DFT results

WMoC (I-4m2, no. 119); PET-MAD-S 1.6 (machine-learned potential) (remark: without LO-TO splitting); maximum zone-center phonon frequency (no LO-TO splitting): 714 1/cm
spinel ZnGa2O4, V_{Ga} (q = 0) defect, 28 atoms/cell; DFT (LDA); total spin magnetic moment of the cell: 3 μB; largest single-site spin moment (m_max): 0.425 μB